Simulation summary

crystal & case & method & remark & bond distance R(Ir–H) [Å] & Ir-Ir bond length (min) [Å] & upper end of the Ir–Ir bond-length range [Å] \\
\hline
pristine Ir(111) & surface Ir atom (bonded to H and 9 Ir; level with the adsorbate-free surface's top heavy atom; one of 4 alike) beside reacted AsH3 (split into As (on Ir) and 3 × H (on Ir)), 0.98 nm⁻² coverage & r2SCAN+rVV10 & other products may be lower & 1.87 & 2.64 & 2.76 \\